Computed values

Q: What does HSE06 on r2SCAN geometries give for O on P's site at the P core of the 30° Shockley partial in GaP (F-43m, No. 216) (Burgers vector 1/6⟨112⟩, line along ⟨110⟩, glide plane (111), core structure: glide set, with its core atoms paired along the line, one defect per 15.4 Å of line) (remark: not checked against measurements)?
A: The thermodynamically stable defect charge state at the core, midgap Fermi level is -1 e, the most stable charge state in the bulk with the Fermi level at mid-gap is 1 e, the ε(+1/0) − E_VBM in the bulk is 1.39 eV and the ε(0/-1) − E_VBM in the bulk is 1.48 eV.